Formula; Symmetry; System; Theory; Remark; Result
V_O–Cl complex near the a-Al₂O₃/a-InGaZnO₄ interface; -; a-Al₂O₃ side of interface 2, d = 0.4 Å; r2SCAN; "one site in one model; shallow levels aren't counted"; stable defect charge from VBM to CBM of amorphous InGaZnO₄ 1 e
clean W(110) surface; -; bis(2,4-dimethylpentadienyl)ruthenium adsorbed, simulation cell cross-section 1.13 nm²; transition-state theory on r2SCAN+rVV10; "crowded by its periodic images; the adsorbed molecule has a nearly broken bond"; "E_a(molecular desorption, 250 °C) in the Arrhenius rate law 5.67 eV; log10(ν_des / s⁻¹) for desorption of the intact molecule at 250 °C 19.1; base-10 logarithm of the rate constant for desorption of the intact molecule in s⁻¹ at 150 °C -48.5; base-10 logarithm of the rate constant for desorption of the intact molecule in s⁻¹ at 250 °C -35.5; base-10 logarithm of the rate constant for desorption of the intact molecule in s⁻¹ at 350 °C -26.8; base-10 logarithm of the rate constant for desorption of the intact molecule in s⁻¹ at 450 °C -20.5"
amorphous Ga₂O₃ (a-Ga₂O₃); -; "Ga atom (neighbours O at 1.85, 1.88, 1.90 and 1.96 Å; nearest metal Ga at 2.99 Å; 3.76 Å from the defect) at an O vacancy (charge +1; the missing O was bonded to 3 Ga; nearest metals Ga at 1.7 Å, Ga at 1.7 Å, Ga at 1.8 Å, Ga at 3.7 Å and Ga at 3.7 Å)"; LAK on r2SCAN geometries; "a learned potential made the glass; this form is never the stable one in HSE06"; "integrated s spin density within the atom's PAW sphere 0.005 electrons; p contribution to the atom's net spin in its projector augmented-wave (PAW) sphere 0.005 electrons; d spin density integrated over the atom's PAW sphere 0.001 electrons"
gas-phase dissociation YCp2⁻ → YCp⁻ + Cp; -; -; ωB97M-V//ωB97X-D3(BJ); "not checked against measurements; spin-contaminated"; ΔE_diss(0 K) 4.09 eV
thermal ALD of RuSi on Ru/Si-terminated CsCl-type RuSi(110) from RuF5, then SiH2I2; -; doses: 10 Pa for 2 s then 100 Pa for 10 s, with 5 s purges; a mean-field microkinetic model on RPBE//rev-vdW-DF2 (worse than guessing on published processes); "this model missed its lab check; some by-products' volatility is assumed; saturation is unsure, as dense layers rebuild the surface; self-limited growth, off the film's composition"; "net growth per cycle (GPC) of Ru at 200 °C 3.1 atoms/nm²; net growth per cycle (GPC) of Si at 200 °C 4.7 atoms/nm²"
bare α-Al2O3(0001); -; "surface Al atom (bonded to 3 O, and to F of the adsorbate; 0.2 Å above the adsorbate-free surface's top heavy atom) beside intact adsorbed CF4, coverage 0.73 per nm²"; r2SCAN ΔSCF on r2SCAN+rVV10 geometries; its lab check passed, but had no case like this; "aluminum 2p3/2 core-electron binding energy shift (ΔCEBE) from the same level in the substrate 0.40 eV; initial-state term of ΔE_B(Al 2p3/2) relative to the substrate line -0.10 eV; final-state term of ΔE_B(Al 2p3/2) relative to the substrate peak 0.50 eV"
niobium metal; -; Mo–vacancy pair, in the lowest-energy configuration along its migration path; PBEsol; "a rival form or path lies close; this method missed its lab check"; V_rel -10.3 Å^3
amorphous InGaO_x (In/Ga = 3/1); -; "In atom (neighbours O at 2.14, 2.20, 2.21, 2.33, 2.41 and 2.48 Å; H at 1.84 Å; nearest metal In at 3.33 Å; 1.84 Å from the defect) at interstitial H (charge -1; as H on metal; nearest metals In at 1.8 Å, In at 2.0 Å, Ga at 2.8 Å, In at 3.0 Å and Ga at 3.7 Å)"; HSE06 ΔSCF on r2SCAN geometries; "not checked against measurements; a learned potential made the glass; usually not the lowest form at this charge; without the cell's charged background, about 0.2 eV higher per unit of positive charge"; ΔBE(In 3d) relative to the In mean in the defect-free film -0.29 eV
gas-phase dissociative ionization e⁻ + GeF4(OMe2) → GeF4⁺ + Me2O + 2 e⁻; -; -; ωB97M-V//ωB97X-D3(BJ); not checked against measurements; thermochemical threshold E_th(0 K) 15.17 eV
gas-phase reaction Hf(CH3O)(MeCp)2(CH3) + SiH(NH2)3 → HfH(CH3O)(MeCp)2 + Si(CH3)(NH2)3; -; "second reactant: a molecular model of a hydride on nitride; surface modeled: silicon nitride"; PW6B95-D3(BJ)//ωB97X-D3(BJ); not checked against measurements; singlet TS enthalpy relative to isolated reactants (T = 298 K) 77.0 kJ mol⁻¹
transfer of the cyclopentadienyl ring from adsorbed CpAl(N(CH₃)₂)2 to the Al/Co-terminated CoAl(110) surface to leave adsorbed Al(N(CH₃)₂)2; -; -; RPBE//rev-vdW-DF2; -; apparent activation energy relative to the gas-phase reactant -0.82 eV
amorphous Si₃N₄ with 4.3 NH₂ and 4.3 NH per 100 Å² of surface; -; "reaction [CHO2]* + MoCl5 → Cl* + [CHO2]MoCl4 at a full inhibitor layer of HCOOH (bound by HCOOH + NH2* → CHO2* + NH3; 4.3 per nm²), less one molecule per cell,, cell footprint 1.16 nm², gas pressure set to 10 Pa"; transition-state theory on r2SCAN+rVV10; "not checked against measurements; an unconfirmed saddle; its edge-sharing tetrahedra may be unusually reactive; one patch of a glass that a learned potential made; the separated products may be too high; the slab has a lower form; with estimated vibrations"; "log10 of the net turnover frequency in s⁻¹ at 250 °C, neglecting competing reactions -5.7; log10 of the net turnover frequency in s⁻¹ at 400 °C, neglecting competing reactions -4.6; log10 of the net turnover frequency in s⁻¹ at 550 °C, neglecting competing reactions -3.8"
amorphous HfO₂ with 6.7 OH/nm²; -; band of the Hf-O stretch of OH bonded to Hf (3 modes per cell), supercell cross-section 1.2 nm²; rev-vdW-DF2; "not checked against measurements; one small patch, and a learned potential made the glass"; integrated IR absorption intensity per cell, polarised along the surface normal 71 km/mol
bare TiN(100); -; "reaction Ru(EtCp)2 → C14H17Ru* + H* (by C-H scission, on the surface's metal atoms; Ru(EtCp)2 = bis(ethylcyclopentadienyl)ruthenium) at a full inhibitor layer of hexanethiol (bound by HexSH → C6H13S* + ½ H2; 5.6 per nm²), 1.78 nm² cell, gas at 10 Pa"; transition-state theory on optB88-vdW//r2SCAN+rVV10; "not checked against measurements; from a constrained structure, not a true saddle; its electronic state is in doubt; the final products' energy is unknown; with estimated vibrations"; "log10 of the net turnover frequency in s⁻¹ at 150 °C, neglecting competing reactions -76.5; log10 of the net turnover frequency in s⁻¹ at 250 °C, neglecting competing reactions -62.1; log10 of the net turnover frequency in s⁻¹ at 350 °C, neglecting competing reactions -52.2"
monoclinic AuAl; P2₁/m; Cl-on-Al substitution, 2e Al site with nearest neighbour Au at 2.61 Å (β = 92°); r2SCAN + defect scattering theory; not checked against measurements; "Δρ_0,avg/c in the dilute limit 32.8 μΩ cm per at.%; dρ_0,a/dc (c → 0) 49.1 μΩ cm per at.%; Δρ_0,b/c in the dilute limit 31.2 μΩ cm per at.%; c-axis residual resistivity per atomic percent in the dilute limit 18.0 μΩ cm per at.%"
clean Cu(111) surface; -; reaction Hf(MeCp)2Me(OMe) → Hf(MeCp)2(OMe)* + Me* (Hf(MeCp)2Me(OMe) = methoxo(methyl)bis(methylcyclopentadienyl)hafnium), simulation cell cross-section 1.48 nm²; RPBE//r2SCAN+rVV10; not checked against measurements; reaction energy to the adsorbed products, relative to the separated reactants 1.60 eV
isolated system of one neutral cobalt atom and one neutral molybdenum atom; -; putative electronic ground state; scalar-relativistic r2SCAN; -; "HOMO energy at 0.6 Å -3.81 eV; HOMO energy at 0.7 Å -4.14 eV; HOMO energy at 0.8 Å -4.20 eV; HOMO energy at 0.9 Å -3.61 eV; HOMO energy at 1 Å -3.56 eV; HOMO energy at 1.1 Å -3.49 eV"
gas-phase dissociation SnMe2(NMe2)⁺ → SnMe2⁺ + NMe2; -; -; ωB97M-V//ωB97X-D3(BJ); not checked against measurements; ΔE_diss(0 K) 3.19 eV
CuAl2; I4/mcm; Hf on Al's site; RPBE on r2SCAN geometries; not checked against measurements; defect formation energy of dissolved Hf, chemical potentials fixed by bulk Hf and bulk Al -0.33 eV
Ce-substituted Pca2₁ Hf₀.₅Zr₀.₅O₂, 12.5% of cation sites; -; (111) thin film under +2% epitaxial strain, equal biaxial, one Hf₁₄Zr₁₄Ce₄O₆₄ SQS supercell, single-domain, Cartesian 1 along the longest lattice vector of the polar cell, 3 along +P with fluorite as the zero of polarization; r2SCAN+rVV10; not checked against measurements; effective piezoelectric coefficient d33,f of a clamped film along the film normal -1.43 pm/V
non-crystalline In–Ga–Zn oxide with [In]:[Ga]:[Zn] = 1:3:6; -; "O atom (bonded to 1 In, 1 Ga and 2 Zn; 2.48 Å from the defect) at interstitial H (charge +1; as a hydroxyl; nearest metals Ga at 2.4 Å, Zn at 2.4 Å, Ga at 2.6 Å, In at 2.9 Å and Ga at 3.1 Å)"; r2SCAN; "such values missed their lab check; a learned potential made the glass"; "¹⁷O quadrupole coupling constant (C_Q) 2.72 MHz; quadrupole asymmetry parameter η 0.75"
a-Si:H with 10 at.% H (H₁₂Si₁₀₈ model); -; reaction Si-Si + NH3 → Si-NH2 + H-Si of one molecule with one Si-Si bond, selected typical bond: 2.37 Å, target Si coordination: 4 Si, leaving Si coordination: 4 Si, angles to the bond at the leaving atom: 90°, 96°, 116°; r2SCAN+rVV10; "this method missed its lab check on reaction energies; a learned potential made the glass; other bonds change too; some cells of the glass have a lower form"; "change in Gibbs free energy on reaction at 1 bar per gaseous species and 25 °C 1.24 eV; change in Gibbs free energy on reaction at 1 bar per gaseous species and 400 °C 1.89 eV; change in Gibbs free energy on reaction at 1 bar per gaseous species and 900 °C 2.71 eV"
amorphous InGaZnO4 with 6.9 OH per nm²; -; "Cl atom (in Cl5Si2; bonded to Si; one of 5 alike) of the adsorbed product of the step O-H* + Si2Cl6 → O-Si(SiCl3)Cl2* + HCl (SiCl3 = trichlorosilyl), coverage 0.86 per nm²"; r2SCAN ΔSCF on r2SCAN+rVV10 geometries; "its lab check passed, but had no case like this; one small patch, and a learned potential made the glass; the surface is metastable, as it has a lower form; the product may have lower forms"; Cl 2p3/2 core-level binding energy (CLBE, from the surface's pre-adsorption vacuum level, aligned to one measured peak) 205.11 eV
gas-phase ion-pair formation e⁻ + TaCl4(OtBu) → TaCl3(OtBu)⁺ + Cl⁻ + e⁻; -; -; PBE0-D3(BJ)//ωB97X-D3(BJ); not checked against measurements; thermochemical threshold E_th(0 K) 6.56 eV
interstitial O₂ in a-InGaZnO with In:Ga:Zn = 3:1:2; -; charge -2, as a peroxide ion, with O bonded to Ga at 2.03 Å, In at 2.26 Å, In at 2.42 Å, and O bonded to Zn at 1.97 Å, Ga at 2.04 Å; r2SCAN; a learned potential made the glass; "oxygen–oxygen bond length 1.486 angstrom; highest harmonic wavenumber of the defect with the host atoms frozen 864 1/cm; ⟨q_Bader⟩ of those O atoms -0.72 e"
organosilicate glass (SiCOH) with CH2 as a quarter of its bridges (modelled as Si32C16O48H32); -; one CO2 molecule, at one cell's bottleneck, in a ring of 7 Si and 7 O atoms, centred 2.45 Å from the nearest atom of the undisturbed glass, closest contact O to H 2.58 Å; r2SCAN+rVV10; the glass is a bond-switching model; "hop length 3.2 angstrom; largest net atomic displacement in the glass network on barrier crossing 0.3 angstrom; E_m of that single hop from its higher-energy site (coarser settings) 0.11 eV; single-hop migration barrier from the deeper site (coarser settings) 0.35 eV"
aqueous-phase Si–F bond breaking induced by the OH⁻ ion in SiH₂(SiH₃)–F (model cluster for halogen-etched silicon); -; associative attack at 1 molar etchant, with 3 more water molecules included explicitly; ωB97M-V/SMD//B3LYP-D4; this method missed its lab check; "ΔE_el(separated reactants → reactant complex) -18.7 kJ mol⁻¹; electronic energy change on forming the intermediate adduct from the isolated reactants -93.5 kJ mol⁻¹; E_el(TS2, Si–F cleavage) − E_el(separated reactants) -81.2 kJ mol⁻¹; electronic energy of the post-reaction complex with respect to the separated reactants -96.3 kJ mol⁻¹"
surface reaction CCCCC_ads → CCC_ads + C2_ads on tetragonal WSi₂(112), Si termination; -; -; r2SCAN+rVV10//rev-vdW-DF2; "the same calculation in rev-vdW-DF2 missed its lab check; the surface itself rearranges"; reaction barrier measured from the adsorbed reactant 2.16 eV
thermal ALD of NiAl on Al/Ni-terminated NiAl(110) from Ni(iPr-dad)2, then Al(CH3CH(CH2)CH3)3; -; doses: 10 Pa for 2 s then 100 Pa for 10 s, with 5 s purges, iPr-dad: 1,4-diisopropyl-1,4-diazabutadiene; a mean-field microkinetic model on RPBE//rev-vdW-DF2 (worse than guessing on published processes); "this model missed its lab check; the model has no sink for the precursor's carbon, so any that stays limits growth; no growth of NiAl; that may be false, as this functional puts deposition too far uphill"; "net growth per cycle (GPC) of Al at 400 °C 0.00 atoms/nm²; net growth per cycle (GPC) of Ni at 400 °C 0.00 atoms/nm²"
hexagonal cadmium(II) sulfide; -; Fe-on-Cd substitution, atoms exchanged with reservoirs of the pure elements; rev-vdW-DF2 with HSE06 band edges; not checked against measurements; "defect formation energy E^f for a mid-gap Fermi level 0.94 eV; thermodynamically stable charge state at E_F = E_VBM + E_g/2 1 e"
non-crystalline In–Ga–Zn oxide with [In]:[Ga]:[Zn] = 2:1:1; -; "O atom (bonded to 1 In, 1 Ga and 1 Zn; 2.49 Å from the defect) at an O vacancy holding one H (charge -1; as H on metal; the missing O was bonded to 2 In and 1 Ga; nearest metals Ga at 1.5 Å, In at 1.7 Å, In at 2.3 Å, Ga at 3.8 Å and In at 3.9 Å)"; r2SCAN; "such values missed their lab check; a learned potential made the glass; metals trap two of the electrons, and in HSE06 such forms are almost never as stable as charge +1"; "¹⁷O quadrupole coupling constant (C_Q) 5.94 MHz; quadrupole asymmetry parameter η 0.75"
graphene-supported single Cl adatom; -; -; PBEsol; not checked against measurements; adsorption energy relative to the free atom (negative = bound) -0.904 eV